NbRu2In (Fm-3m), on the lattice of HfRu2In | PBEsol | D(E) averaged from about 0.2 eV below to about 0.2 eV above EF 0.118 states/eV per atom
Ti3Pt3Ge2Pb (I-4m2) | WC | E_f -0.8 eV per atom
HfRhNiCu (Pmmm), +0.8% biaxial strain in the (001) plane | HSE06 | calculated E_gap 0.0 eV
AlPt₅Ge (P4/mmm) | optB88-vdW | E_f -0.5 eV per atom
SnIn₂I₄ (C2/m) | HSE06 | E_f -0.6 eV per atom
Hf₂BaAs₂ (I4/mmm) | r2SCAN+SOC | volume 26 Å³/atom
Ga₂Rh₃V (P4/mmm) | PET-OMat-S (machine-learned potential) | second-order elastic constant C44 96.67 GPa | Hill-averaged Poisson ratio 0.320 | polycrystalline longitudinal sound velocity 5.428 km/s | transverse elastic wave velocity in the polycrystal 2.791 km/s | Debye temperature derived from elastic moduli 386.7 K
ordered Ga₀.₅Al₀.₅S (P6̄m2) | HSE06+D3 (remark: without LO-TO splitting) | highest Γ-point phonon frequency 506 cm-1
ZnNiRhHf (I4̄m2) | PBEsol (remark: without LO-TO splitting) | highest Γ-point phonon frequency 200 cm-1
HfY₂MgO₆ (R3̄) | r2SCAN | directionally averaged hole effective mass (harmonic mean) 1.300 m_e
InGa2Al2Sb5 (R3m) | PBEsol | wavenumber of the lowest-lying optical phonon at the Brillouin zone centre (negative if imaginary) 28.70 cm-1 | average κL at room temperature 12.52 W/(m K) | in-plane (⊥ c) lattice thermal conductivity at room temperature 14.36 W/(m K) | lattice thermal conductivity κL along c at room temperature 8.849 W/(m K) | directionally averaged lattice thermal conductivity at room temperature without isotope scattering 12.67 W/(m K)
Ti2NbV2Fe (C2/m), -4.5% biaxial strain in the (100) plane | r2SCAN | volume 14 Å³/atom